| formula | space group | theory | result |
|---|---|---|---|
| Na3 O4 Pa1 | Cmmm | r2SCAN shifted to the HSE06 gap | real part of the refractive index for E ∥ a at 589 nm 1.70; real part of the refractive index for E ∥ b at 589 nm 1.84; n$_c$(589 nm) 1.80 |
| Rb3 Se6 Tm1 Y2 | C2/m | r2SCAN+rVV10 shifted to the HSE06 gap | RI (λ = 589 nm, ⊥ ab plane) 2.30; real part of the refractive index for E ∥ b at 589 nm 2.43; real part of the refractive index for E ∥ a at 589 nm 2.43 |
| Mg2 Mn1 O6 Ta1 | P2$_1$/m | r2SCAN+U shifted to the HSE06 gap | index of refraction at 589 nm for light polarized 7° from the c-axis 2.10; n(589 nm) nearly ⊥ bc 2.18; real part of the refractive index for E ∥ b at 589 nm 2.23 |
| K2AcNpSe4 | P2/m | r2SCAN+rVV10 shifted to the HSE06 gap | RI (λ = 589 nm, ⊥ ab plane) 2.20; real part of the refractive index for E ∥ a at 589 nm 2.49; real part of the refractive index for E ∥ b at 589 nm 2.96 |
| TiNF | P4/nmm | r2SCAN shifted to the HSE06 gap | refractive index perpendicular to the c axis at 589 nm 3.54; n$_c$(589 nm) 2.14 |
| Cs1 K3 Sn2 Zn2 | Pm | r2SCAN shifted to the HSE06 gap | index of refraction at 589 nm along a principal axis tilted 30° from a 3.14; real part of the refractive index for E ∥ b at 589 nm 4.21; index of refraction at 589 nm for light polarized 48° from the c-axis 4.67 |
| K2 Li2 O4 Pu1 | C2/m | r2SCAN shifted to the HSE06 gap | index of refraction at 589 nm for light polarized 9° from the c-axis 1.74; n(589 nm) nearly ⊥ bc 1.84; refractive index n at 3° from [010] (λ = 589 nm) 1.86 |
| H1 Li2 O8 P2 Sc1 | P2$_1$ | r2SCAN shifted to the HSE06 gap | index of refraction at 589 nm for light polarized 28° from the c-axis 1.64; real part of the refractive index for E ∥ b at 589 nm 1.64; index of refraction at 589 nm along a principal axis tilted 42° from a 1.66 |
| C$_{16}$H$_{16}$CuN$_4$O$_8$ | P-1 | r2SCAN+rVV10 shifted to the HSE06 gap | index of refraction at 589 nm along a principal axis tilted 26° from a 1.53; index of refraction at 589 nm for light polarized 17° from the c-axis 1.98; refractive index n at 45° from [010] (λ = 589 nm) 2.02 |
| Na3 S6 Sm1 Tb2 | C2/m | r2SCAN shifted to the HSE06 gap | RI (λ = 589 nm, ⊥ ab plane) 2.24; real part of the refractive index for E ∥ a at 589 nm 2.38; real part of the refractive index for E ∥ b at 589 nm 2.38 |
| Cs2 Fe1 H6 Li1 | P-3m1 | r2SCAN shifted to the HSE06 gap | refractive index perpendicular to the c axis at 589 nm 1.74; n$_c$(589 nm) 1.75 |
| InBrCl2 | P-1 | r2SCAN+rVV10 shifted to the HSE06 gap | index of refraction at 589 nm along a principal axis tilted 45° from a 1.90; refractive index n at 45° from [010] (λ = 589 nm) 1.95; index of refraction at 589 nm for light polarized 49° from the c-axis 1.96 |
| Cs1 K1 S1 Se1 | P3m1 | r2SCAN+rVV10 shifted to the HSE06 gap | refractive index perpendicular to the c axis at 589 nm 1.82; n$_c$(589 nm) 2.10 |
| Ag5 Cl8 La1 | I-4 | r2SCAN shifted to the HSE06 gap | refractive index perpendicular to the c axis at 589 nm 2.03; n$_c$(589 nm) 2.05 |
| As1 Co1 O6 Sr1 | P312 | r2SCAN+U shifted to the HSE06 gap | refractive index perpendicular to the c axis at 589 nm 3.08; n$_c$(589 nm) 2.43 |
| Al1 Cl1 Se1 | C2/m | r2SCAN+rVV10 shifted to the HSE06 gap | index of refraction at 589 nm for light polarized 6° from the c-axis 2.00; n(589 nm) nearly ⊥ bc 2.04; real part of the refractive index for E ∥ b at 589 nm 2.11 |
| C14H20CoN10O8 | P-1 | r2SCAN+rVV10 shifted to the HSE06 gap | index of refraction at 589 nm along a principal axis tilted 25° from a 1.50; refractive index n at 12° from [010] (λ = 589 nm) 1.72; index of refraction at 589 nm for light polarized 21° from the c-axis 1.82 |
| Cr2 O8 Rb1 Tl1 | P-3 | r2SCAN shifted to the HSE06 gap | refractive index perpendicular to the c axis at 589 nm 2.11; n$_c$(589 nm) 2.16 |
| Br6 Ca1 Na2 Pb1 | R3 | r2SCAN shifted to the HSE06 gap + SOC | refractive index perpendicular to the c axis at 589 nm 1.97; n$_c$(589 nm) 1.96 |
| B2 Cr1 F8 | C2/m | r2SCAN+U+rVV10 shifted to the HSE06 gap | real part of the refractive index for E ∥ b at 589 nm 1.38; index of refraction at 589 nm along a principal axis tilted 23° from a 1.40; index of refraction at 589 nm for light polarized 39° from the c-axis 1.41 |
| Cs2Cd(SeO3)2 | R-3m | r2SCAN shifted to the HSE06 gap | refractive index perpendicular to the c axis at 589 nm 1.87; n$_c$(589 nm) 1.74 |
| zeolite Li-A(BW) (LiAlSiO$_4$·H$_2$O) | - | r2SCAN shifted to the HSE06 gap | real part of the refractive index for E ∥ a at 589 nm 1.51; real part of the refractive index for E ∥ b at 589 nm 1.51; n$_c$(589 nm) 1.53 |
| Cl1 N1 O1 | P2$_1$/c | r2SCAN+rVV10 shifted to the HSE06 gap | index of refraction at 589 nm along a principal axis tilted 17° from a 1.96; real part of the refractive index for E ∥ b at 589 nm 2.40; index of refraction at 589 nm for light polarized 59° from the c-axis 2.68 |
| Ca2FeN2 | Pnma | r2SCAN shifted to the HSE06 gap | real part of the refractive index for E ∥ a at 589 nm 3.57; real part of the refractive index for E ∥ b at 589 nm 2.96; n$_c$(589 nm) 3.13 |